Ta2Nb2SeS11 (Pm); PET-OMat-S (machine-learned potential) (remark: doubtful: it includes the strain energy of another functional's geometry); energy of mixing from Ta4SeS11 and Nb4SeS11 in the Pm structure 0.747 meV/atom